- Ti3Co2Au3 (space group P-62m): BEEF-vdW density of states within about 0.4 eV of the Fermi level 0.773 states/eV per atom
- CaPd2Au4 (space group I4/mmm), Cd_{Pd}, 1 out of 8: r²SCAN+SOC density of states within about 0.4 eV of the Fermi level 0.301 states/eV per atom
- La2Pd4ZnAl3 (space group C222), neutral Zn-on-Al antisite (4-fold site), 30-atom cell: HSE06 hybrid DFT density of states within about 0.4 eV of the Fermi level 0.569 states/eV per atom
- Au8In3 (space group C2/m), Ag_{In} (next to 11 Au and 1 In), 1 out of 9: r2SCAN meta-GGA density of states within about 0.4 eV of the Fermi level 0.267 states/eV per atom